1. VMo2S4 in C2/m, #12: r2SCAN formation energy -0.98 eV per atom
2. FeRuIrGe in P4/nmm, #129, (100) facet: r2SCAN work function 4.79 eV
3. MoO3 in R-3: r2SCAN+U density 4.43 g/cm³; vs experiment: MoO3 (rhombic, Pnma): density 4.7 g/cm³
4. Ca5Ni4V6O24 in I4122, #98, ion: Cu, by: interstitial, directions: 1: r2SCAN+U+rVV10 (on a learned potential's structures, which DFT didn't relax again where its forces were small, with any size correction from that potential's own relaxations) migration barrier for interstitial Cu along the easiest path 2.98 eV
5. Ti3MnSb2 in P4/nmm, #129: r2SCAN magnetic moment 0.00 μB per atom
6. Sr3(BO3)P in P63/mmc, #194: r2SCAN+rVV10 formation energy -2.61 eV per atom
7. Hf2N3 in Ia-3, #206: r2SCAN magnetic moment 0.00 μB per atom
8. alpha-MnAs in P63/mmc: r2SCAN magnetic moment 1.82 μB per atom; vs experiment: saturation moment per atom 1.7 μB (NiAs type, extrapolated to 0 K, magnetization)
9. Ge30Sb7 in P2/m, #10, (001) facet: r2SCAN (remark: on (001), next to Ge) barrier to splitting gaseous H2O in r2SCAN 0.30 eV, barrier to splitting adsorbed H2O in r2SCAN 0.65 eV, transition-state energy for splitting H2O in r2SCAN 0.3 eV, energy of H2O's fragments side by side in r2SCAN -1.11 eV
10. Lu2ZrN2 in P-3m1, #164, (10-11) facet: r2SCAN+rVV10 work function 3.02 eV
11. MnCrZrO7 in P-3: r2SCAN+U+rVV10 shear modulus 42 GPa, Young's modulus 102 GPa
12. Ag3Ga4Se8 in P-4, (101) surface: RPBE (remark: relaxed again to a volume 11% larger than its try's) adsorption energy of H by RPBE -0.87 eV, adsorption energy of OH by RPBE 0.36 eV, adsorption energy of H less that of OH by RPBE -1.23 eV
13. BaCa2H5F in P321, #150: r2SCAN density 3.07 g/cm³, cohesive energy 3.28 eV/atom
14. BaMg2Sb2 in P-3m1: HSE06 calculated band gap 1.36 eV
15. GdSi62P in R3m, #160, (0001) facet: r2SCAN surface energy 1.41 J/m²
16. BaGe3 in P63/mmc, #194, (20-21) facet: r2SCAN+rVV10 surface energy 0.64 J/m²
17. Ti4GeBi2 in I4/mcm, #140: r2SCAN volume 19.9 Å³ per atom
18. GaVCl3 in R3c, #161: r2SCAN+rVV10, without spin-orbit coupling, averaged at 300 K, over all directions mean hole mass 7.07 mₑ
19. CaFe2Sb2(PO4)6 in R-3, #148: r2SCAN+U bulk modulus 73 GPa
20. Y5Ag2Bi in I4/mcm, #140: r2SCAN bulk modulus 60 GPa
21. Rb2InAlS4 in C2, #5: r2SCAN+rVV10 magnetic moment 0.00 μB per atom
22. ThPa3NbV4Si3O28 in P1, #1, element: O, u: V 0: r2SCAN+U with 0 eV on V energy of a vacancy of O in a face 3.75 eV
23. Mg22Ti6O27 in P2/m: DD-RSH-CAM calculated band gap 2.35 eV
24. HfZrSe3S in P3m1, #156, (11-20) facet: r2SCAN surface energy 0.72 J/m²
25. Ag2CuPSe4 in I-4: r2SCAN density 5.58 g/cm³, energy above competing phases 12 meV/atom, cohesive energy 3.06 eV/atom
26. GaVO4 in P-1, (01-1) surface: r2SCAN adsorption energy of H2O on a metal or metalloid ion -1.43 eV, adsorption energy of NH3 on a metal or metalloid ion -1.70 eV, adsorption energy of H2O on a metal or metalloid ion less that of NH3 0.28 eV
27. CsTaMo3Se6S2 in P-6m2: r2SCAN+rVV10 density 5.30 g/cm³, energy above competing phases 6 meV/atom, cohesive energy 4.78 eV/atom
28. BaPb3Co5Mn3F24 in P1, #1: HSE06 volume 15.3 Å³ per atom
29. Tl4ScIn3S8 in Cc, #9: r2SCAN+rVV10 density 5.53 g/cm³, energy above competing phases 81 meV/atom, cohesive energy 3.74 eV/atom
30. Zr2CO in P63/mmc: r2SCAN formation energy -1.89 eV per atom
31. Bi3Mo4O16 in Cc: r2SCAN (remark: the magnetic order is undecided) magnetic moment 0.04 μB per atom
32. Y2Sn3N6 in C2/m, #12: r2SCAN density 6.72 g/cm³, cohesive energy 4.77 eV/atom